DFT results

YSc2AlInN5 (C2/m) by HSE06 hybrid DFT (remark: doubtful: it includes the strain energy of another functional's geometry) -> excess enthalpy over a mechanical mixture of C2/m YSc2In2N5 and C2/m YSc2Al2N5 14.60 meV atom⁻¹